[GAM] MgSc2N in P63/mmc, (11-20) surface, 8.0 Å film: calculated band gap = 0.00 eV
[r2SCAN+rVV10] Mo3SeTe7V in P3m1, Bi substitutional on Te (Bi_Te) (site 6 of 7), 1/21 substitution: net spin moment of the cell = 4 μB, largest spin moment on one atom = 1.525 μB
[HISS] D019 Ir3W (10-10), film 19.0 angstroms in thickness: calculated band gap = 0.00 eV
[r2SCAN+D3(BJ)-ATM] Ru5Si4Ti (101) in P4/mmm, film 8.6 angstroms in thickness (remark: doubtful: it includes the strain energy of another functional's geometry): surface energy = 2.97 J/m2